First-principles data

When a neutral Ga antisite on the Al site (GaAl) in tetragonal BeGaAlTe4 (I-4) (pure-element reservoirs, 35-atom supercell) is calculated with DFT (PBEsol), the formation energy is 0.25 eV.
We ran DFT (r2SCAN) on a neutral vacant Cd site (VCd) (site 1 of 3) in orthorhombic Rb2Cd5As4 (Cmcm) (pure-element reservoirs, 44-atom supercell) and found that its formation energy is 1.75 eV.
We ran hybrid DFT (HSE06) on a neutral vacant Ir site (VIr) in tetragonal Hf2TaIr (P4/mmm) (pure-element reservoirs, 32-atom supercell) (remark: doubtful: it includes the strain energy of another functional's geometry) and found that its formation energy is 2.39 eV.
We ran hybrid DFT (HSE06) on a neutral Zn antisite on the Mg site (ZnMg) in tetragonal ordered Mg0.25Cd0.5Zn0.25S (I-4) (pure-element reservoirs, 32-atom supercell) (remark: doubtful: it includes the strain energy of another functional's geometry) and found that its formation energy is 1.22 eV.
When a neutral Pd antisite on the Hf site (PdHf) in tetragonal HfFePd6 (P4/mmm) (pure-element reservoirs, 32-atom supercell) is calculated with DFT (r2SCAN), the formation energy is 3.55 eV.
When a neutral Se-on-S antisite in TiPt2S2Se4 (P-3m1) (36-atom cell, from the pure elements) is calculated with HSE06+D3(BJ) (remark: doubtful: it includes the strain energy of another functional's geometry), the formation energy is 0.25 eV.
We ran mBEEF on a neutral O interstitial in SrZn3Ga (I4mm) (25-atom cell, from the pure elements) (remark: doubtful: it includes the strain energy of another functional's geometry) and found that its formation energy is -3.06 eV.
When a neutral B vacancy (site 3 of 3) in GaBPSb (Cm) (24-atom cell, from the pure elements) is calculated with MACE-MPA-0 (machine-learned potential), the formation energy is -0.17 eV.
When a neutral vacant Te site (VTe) in monoclinic ZrNbSe2Te2 (P2/m) (pure-element reservoirs, 24-atom supercell) is calculated with SOGGA (remark: doubtful: it includes the strain energy of another functional's geometry), the formation energy is 2.19 eV.
When a neutral Ti-on-Pd antisite in Ti2PdN (R-3m) (28-atom cell, from the pure elements) is calculated with MS-PBEl (remark: doubtful: it includes the strain energy of another functional's geometry), the formation energy is 0.69 eV.
When a neutral vacant In site (VIn) (next to 4 Ag and 4 In) in monoclinic Sr3Ag8In3 (C2/m) (pure-element reservoirs, 28-atom supercell) is calculated with DFT (PBEsol), the formation energy is 0.97 eV.
When a neutral vacant N site (VN) (site 4 of 5) in monoclinic InGa5N5As (Cm) (pure-element reservoirs, 36-atom supercell) is calculated with DFT (LDA) (remark: doubtful: it includes the strain energy of another functional's geometry), the formation energy is 1.97 eV.
We ran hybrid DFT (HSE06) on a neutral vacant Ga site (VGa) in tetragonal ordered In0.5Ga0.5As (P-4m2) (pure-element reservoirs, 32-atom supercell) (remark: doubtful: it includes the strain energy of another functional's geometry) and found that its formation energy is 4.22 eV.
When a neutral vacant In site (VIn) (site 4 of 7) in triclinic ordered In0.875Ga0.125Se0.75S0.25 (P1) (pure-element reservoirs, 32-atom supercell) is calculated with r2SCAN+D3(BJ), the formation energy is 2.66 eV.
We ran DFT (PBEsol) on a neutral In vacancy in HfNbIn (I4mm) (27-atom cell, from the pure elements) and found that its formation energy is 2.27 eV.
When a neutral O interstitial (O_i) in cubic Pb2AlTaO6 (Fm-3m) (pure-element reservoirs, 30-atom supercell) is calculated with hybrid DFT (HSE06), the formation energy is 2.19 eV.
When a neutral Sr-on-Ta antisite (site 1 of 2) in NaSr2Ta3O9 (P-3m1) (45-atom cell, from the pure elements) is calculated with DFT (PBEsol) (remark: doubtful), the formation energy is 0.79 eV.
When a neutral Zr interstitial (Zr_i) in monoclinic Zr2Sn3Se10 (C2/m) (pure-element reservoirs, 30-atom supercell) is calculated with HSE06+D3(BJ) (remark: doubtful: it includes the strain energy of another functional's geometry), the formation energy is -2.75 eV.
We ran hybrid DFT (HSE06) on a neutral Si vacancy (site 1 of 6) in Si6C5Ge (Pm) (24-atom cell, from the pure elements) (remark: doubtful: it includes the strain energy of another functional's geometry) and found that its formation energy is 0.27 eV.
When a neutral vacant S site (VS) in rhombohedral Cu3NbS3Se (R3m) (pure-element reservoirs, 32-atom supercell) is calculated with DFT (LDA) (remark: doubtful: it includes the strain energy of another functional's geometry), the formation energy is 4.60 eV.
When a neutral Ge vacancy (site 2 of 3) in Ca2Pt3AuGe4 (P-4m2) (30-atom cell, from the pure elements) is calculated with r2SCAN+SOC (remark: doubtful: it includes the strain energy of another functional's geometry), the formation energy is 1.17 eV.
When the neutral N interstitial (N_i) in hexagonal Zr10In3Bi3 (P-62m) (pure-element reservoirs, 32-atom supercell) is calculated with DFT (r2SCAN), the formation energy is -3.92 eV.
When a neutral Al antisite on the Ga site (AlGa) in tetragonal ordered TiRhNiGa0.5Al0.5 (P-4m2) (pure-element reservoirs, 32-atom supercell) is calculated with TM (remark: doubtful: it includes the strain energy of another functional's geometry), the formation energy is -0.24 eV.
When a neutral Y antisite on the Co site (YCo) in orthorhombic Mg3Y2Co2 (Cmmm) (pure-element reservoirs, 35-atom supercell) is calculated with DFT (PBEsol) (remark: doubtful: the cells may be in different spin or electronic states, so their differences needn't come from the stated change), the formation energy is 1.86 eV.